Simulation summary

Task: estimate the HSEsol result for a V_Sr[0] center (9-fold site) in Sr2LaCoMnO7 (space group I4mm) (supercell of 48 atoms).
Answer: maximum site-projected spin moment 2.702 μ_B